Calculated properties

1. zinc-blende CSi, substitutional Na on the Si site (Na_Si), charge state 0, 3 unpaired spins: GGA-PBEsol (remark: from a small supercell, whose images affect the defect strongly) minimum principal value of the onsite force-constant tensor Φii of the sodium atom 7.4 eV/Å², on-site IFC of Na (intermediate axis) 7.5 eV/Å², largest eigenvalue of the on-site force-constant matrix of Na 7.5 eV/Å²
2. gaseous Ti(C7H7)(C5H4Me) (C7H7 has SMILES C1=CC=C[CH-]C=C1), from the crystal with space group P21/c, 4 formula units per primitive cell, hypothetical packing copied from the Zr analogue: rev-vdW-DF2 permanent dipole moment 1.83 D, average Ti–C bond length 2.259 Å
3. m-HfO2, substitutional Mg on the Hf site (Mg_Hf), spin magnetic moments of 1 and 0 μB in charge states -1 and -2, respectively: HISS (remark: one charge is never the lowest (negative U)) mass-weighted lattice relaxation ΔQ between the -1 and -2 charge states 3.26 amu^½ Å, largest shift in atomic position between the relaxed -1 and -2 charge states 0.17 Å
4. the reaction TiBr4(g) + 3/2 SiH4(g) → TiSi(s) + 1/2 SiBr2(g) + 3/2 H2(g) + 3 HBr(g): r2SCAN+rVV10//rev-vdW-DF2 (remark: this method missed its lab check, putting depositions too far uphill) E_elec(products) − E_elec(reactants) 3.36 eV, reaction Gibbs energy at 200 °C with all gaseous species at partial pressures of 1 bar 1.79 eV, reaction Gibbs energy at 300 °C with all gaseous species at partial pressures of 1 bar 1.49 eV, reaction Gibbs energy at 400 °C with all gaseous species at partial pressures of 1 bar 1.19 eV
5. gas-phase reaction SiH3CH3 → CH4 + SiH2: PBE0-D3(BJ) (remark: the same calculation in ωB97M-V missed its lab check on main-group barriers) activation enthalpy of an individual reaction step at 298 K 288.0 kJ/mol, activation entropy of an individual reaction step at 298 K and 1 bar 17 J/(mol K)
6. β-N4Si3, B–P defect pair (B_Si–P_Si), most stable configuration of each charge state: r²SCAN (remark: the pair may not be bound; not checked against measurements) lowest principal value of the force dipole tensor at defect charge q = -2, Fermi level at the top of the valence band (positive when it dilates the crystal) -15.3 eV, middle principal elastic dipole moment at charge -2, Fermi level at VBM (sign convention: positive expands the crystal) -5.3 eV, largest elastic dipole eigenvalue at charge -2, Fermi energy at the valence-band maximum (positive if the lattice expands) -1.1 eV
7. gas-phase ion-pair formation e⁻ + SiH3(iBu) → SiH2(iBu)⁺ + H⁻ + e⁻: PBE0-D3(BJ)//ωB97X-D3(BJ) (remark: not checked against measurements) thermodynamic threshold energy at 0 K 9.89 eV
8. zinc-blende CdS, Mo interstitial defect (Mo_i): r2SCAN with HSE06 band edges (remark: a lower state may be missing; a further charge may be stable) upper limit of the stable charge-state range 4 e, lowest thermodynamically stable charge state 0.00 e
9. pristine α-Al2O3(0001), surface Al atom (bonded to 3 O, and to N of the adsorbate; 0.3 Å above the adsorbate-free surface's top heavy atom; one of 2 alike) beside intact adsorbed SiH(NMe2)3, at a coverage of 0.73/nm²: PBEsol ΔSCF on r2SCAN+rVV10 geometries (remark: its lab check passed, but had no case like this) Al 2p3/2 binding energy shift relative to the substrate peak -0.24 eV
10. clean (001) surface of germanium with 2×1 periodicity, reaction B (second layer) + Ge (top layer) → B (top layer) + Ge (second layer) (direct exchange between the top two layers; the two bonded atoms swap places directly, with no adatom or vacancy to help), 2.56 nm² supercell: transition-state theory on HSE06-D3(BJ)//r2SCAN+rVV10 (remark: not checked against measurements; a bare dimer is flat rather than buckled in some state) common logarithm of the reaction rate constant over the barrier (s⁻¹) at T = 300 °C -5.8, common logarithm of the reaction rate constant over the barrier (s⁻¹) at T = 400 °C -2.9, common logarithm of the reaction rate constant over the barrier (s⁻¹) at T = 500 °C -0.7
11. dehydrated a-SiO2 (strained, exposed Si sites, 1.4 free OH nm⁻²), N atom (in C9H24N3Zr; bonded to 2 C and Zr; N-C 1.45 to 1.47 Å, N-Zr 2.12 Å) of reacted Zr(NEtMe)4 (split into C9H24N3Zr (on O and Si) and C3H8N (on Si)), at a coverage of 0.69/nm²: r2SCAN+rVV10 (remark: one small patch, and a learned potential made the glass; the surface is metastable, as it has a lower form; other products may be lower) Δz above the uppermost heavy atom of the adsorbate-free surface 1.4 Å
12. gas-phase reaction Ga(OtBu)3 + HF → GaF(OtBu)2 + tBuOH: transition-state theory on ωB97M-V (remark: not checked against measurements; the saddle lies below the separated products; the reactants first form a complex; the barrier from the reactants' complex may be much higher) decadic logarithm of the rate per molecule (s⁻¹) at T = 400 °C with 100 Pa of the co-reactant 6.8
13. capture of a free electron by vapor-phase Al(SiH3)2 with dissociation to Al(SiH3)⁻ + SiH3: PBE0-D3(BJ)//ωB97X-D3(BJ) (remark: not checked against measurements) thermodynamic threshold energy at 0 K 0.99 eV
14. formation of SiH3* and HCl* from SiH4* and Cl* on the Si-terminated (011) facet of MnP-type RhSi (b < a < c setting): rev-vdW-DF2 TS Si···H distance (bond cleavage) 1.95 Å, H···Cl distance in the TS geometry (bond making) 1.61 Å, magnitude of the TS imaginary frequency with the slab atoms held fixed 856 1/cm, Bader charge on the adsorbate in the transition state (net) -0.31 e, zero-point energy correction to the forward activation energy -0.11 eV
15. Si-doped t-ZrO2 (P42/nmc, 6.25% Si on cation sites), in-plane cell vectors of the polar phase's (111) plane scaled by +1% biaxial strain, own orientation of lowest energy, one special quasi-random Zr30Si2O64 cell: LDA (remark: the same calculation in r2SCAN+rVV10 missed its lab check) average low-frequency dielectric constant at constant strain 38.0, strain-clamped static relative permittivity normal to the film, c axis at about 55° to the normal 28.4, minimum principal static dielectric constant (clamped, constant strain) 24.3, ε2^S (static, ε1^S ≤ ε2^S ≤ ε3^S, principal values) 35.2, highest principal component of the static clamped-strain permittivity 54.3
16. hydrogen interstitial (H_i) in a-In-Ga-Zn-O with In:Ga:Zn = 2:1:3, sample-averaged, EF = CBM, ½H2 reference: HSE (remark: a learned potential made the glass; the activation energy is too high, to judge by measurements) E_form,min + E_mig (long-range), charge +1 0.10 eV
17. hydrogen transfer from CH2C(O)CHCCH* to the Sc/Si-terminated ScSi(010) surface (c < a < b axis convention) to give CH2C(O)CHCC* and H*: harmonic transition-state theory on RPBE//rev-vdW-DF2 log10(k1/s⁻¹), forward step, T = 200 °C 3.5, log10(k1/s⁻¹), forward step, T = 300 °C 5.3, log10(k1/s⁻¹), forward step, T = 400 °C 6.5, log₁₀(k_−1/s⁻¹), reverse step, per site with θ = 1 for each reacting adsorbate, T = 300 °C 5.5
18. decomposition of adsorbed SiN(C(CH3)(NCH3))(CH3) to adsorbed Me-amd and an adsorbed silicon atom on Cu(111), Me-amd: N,N'-dimethylacetamidinate: r2SCAN+rVV10//rev-vdW-DF2 (remark: the same calculation in rev-vdW-DF2 missed its lab check) activation energy (Ea) relative to the adsorbed reactant state 0.63 eV
19. TeZn, substitutional I on the Te site (I_Te): DD-RSH-CAM nearest-neighbour distance dNN of I (neighbour: Zn), charge -1 2.65 Å, I displacement from the ideal lattice site, charge state -1 0.48 Å
20. gas-phase dissociation Ta(O)H(OiPr)2⁺ (rearranged) → Ta(O)H(OiPr) + OiPr⁺ (rearranged): ωB97M-V//ωB97X-D3(BJ) (remark: not checked against measurements) ΔE_diss(0 K) 3.77 eV
21. Si(100)-(2×1) with one OH and one H per dimer, all OH on the same side of the dimer row, reaction O-H* + O-AlCl2* → (O)2AlCl* + HCl (later ligand exchange; following O-H* + AlCl3 → O-AlCl2* + HCl; the grafted Al is bonded to one O and one OH of the surface), 1.18 nm² supercell: ωB97M-V//r2SCAN+rVV10 with a CCSD(T) cluster correction (remark: r2SCAN+rVV10 missed its lab check on barriers) Ea 1.11 eV, Ea,rev (from adsorbed products) 0.07 eV, energetic span of the reaction path, desorption included (largest rise from any state to a later one) 1.53 eV
22. gas-phase dissociative ionization e⁻ + Mo(NMe2)2 → Mo(NMe2)⁺ + NMe2 + 2 e⁻: PBE0-D3(BJ)//ωB97X-D3(BJ) (remark: not checked against measurements) thermodynamic threshold energy at 0 K 9.18 eV
23. gas-phase NiHI fragmenting into NiI and atomic hydrogen: PBE0-D3(BJ)//ωB97X-D3(BJ) (remark: not checked against measurements) 0 K bond dissociation energy 2.17 eV
24. clean TiN(100) surface, reaction MoOCl4 → MoOCl3* + Cl* at a full inhibitor layer of acetylacetone (enol) (bound by Hacac → C5H7O2* + ½ H2; 3.4 per nm²), surface cell area 1.78 nm²: r2SCAN+rVV10 (remark: its electronic state is in doubt) TS bond length of the reacting Mo–Cl pair 3.20 Å, TS bond length of the reacting Cl–Ti pair 3.28 Å
25. Ruddlesden-Popper form of Ca2HfO4, (001) thin film, -2% biaxial epitaxial strain, Pbca symmetry, a ≤ b along the ideal Ruddlesden-Popper cell axes: GGA-PBEsol (remark: the same calculation in PBEsol on the r2SCAN+rVV10 structure missed its lab check) ε∞ along a 4.08, optical dielectric constant along the b axis 4.08, ε∞ along c 4.02
26. wurtzite AlN with 16.7% Zn and 16.7% Zr on the cation sublattice, no applied stress, one SQS realization with cell contents Al32Zn8Zr8N48, uniformly poled (one domain): r²SCAN (remark: the same calculation in r2SCAN+rVV10 missed its lab check) piezoelectric modulus d33 11.7 pm/V, piezoelectric modulus d31 -4.5 pm/V, piezoelectric modulus d15 -3.3 pm/V, d33,f of a substrate-clamped film along the c axis 7.55 pm/V
27. amorphous InGaZnO4 quenched at 3 K/ps, O atom (bonded to 1 In, 1 Ga and 1 Zn; 3.19 Å from the defect) at interstitial H (charge +1; as a hydroxyl; nearest metals Zn at 2.5 Å, In at 2.6 Å, Ga at 2.9 Å, Zn at 2.9 Å and Zn at 3.1 Å): HSE06 on r2SCAN geometries (remark: such values missed their lab check; a learned potential made the glass; includes a lasting rearrangement of the glass) ¹⁷O C_Q 4.29 MHz
28. gaseous Ti(OEt)⁻, anion of: ethoxotitanium: ωB97M-V//ωB97X-D3(BJ) ground-state spin multiplicity (2S + 1) 3
29. magnesium substituting for indium near the interface of amorphous HfO2 on amorphous In2O3, a-In2O3 side of interface 1, d = 3.0 Å: r²SCAN (remark: one site in one model; a metastable level in HSE06; the glass itself may hold the carrier; includes a wider rearrangement of the stack; the same calculation in HSE06 missed its lab check) trap energy ET − EV for the +1/0 transition, with respect to the a-In2O3 valence band 1.02 eV
30. beta-MoSi2, Ru interstitial defect (Ru_i), chemical potentials referenced to the elemental phases: rev-vdW-DF2 with HSE06 band edges (remark: an unsure finite-size correction; a lower state may be missing; not checked against measurements) defect formation energy with EF halfway between the VBM and CBM 4.63 eV, stable charge state q at midgap EF -2 e
31. Cl in place of one Si atom 3.0 Å below the Si-terminated NiSi2(111) surface: rev-vdW-DF2 height of the chlorine atom over the uppermost atoms of the pristine surface -3.36 Å, off-centre displacement of the chlorine atom 0.33 Å, shortest Cl–Ni distance 2.36 Å, shortest Cl–Si distance 2.66 Å, Cl Bader charge -0.54 e, maximal displacement magnitude among host atoms 0.19 Å
32. amorphous TiO2 with 4.1 OH per nm², reaction O-H* + Hf(NMe2)4 → O-Hf(NMe2)3* + HNMe2 (Hf(NMe2)4 = tetrakis(dimethylamido)hafnium) at a full inhibitor layer of butylphosphonic acid (bound by BuPO3H2 + OH* → PC4H10O3* + H2O; 3.4 per nm²), less one molecule per cell,, 1.46 nm² cell: HSE06-D3(BJ)//r2SCAN+rVV10 (remark: not checked against measurements; an unconfirmed saddle; one patch of a glass that a learned potential made; the reference layer relaxed to a lower form) ETS − E(separated reactants) 0.21 eV, activation barrier from the adsorbed state 0.91 eV, ΔETS = ETS(with inhibitor) − ETS(without inhibitor), best site on each surface 2.54 eV